When phosphorus diffusion along the CSL heterointerface of Cu(111) and N-terminated TaN(0001) in the WC structure (lattices matched 4:3 by surface cells, in-plane rotation 30°, TaN lattice strained to fit by -0.6% and -0.6%) is calculated with RPBE (remark: the same calculation in r2SCAN missed its lab check; an idealized interface), the E_m of the substitutional P–Cu vacancy pair along [-101] is 0.95 eV and the E_m of the substitutional P–Cu vacancy pair along [1-21] is 0.95 eV.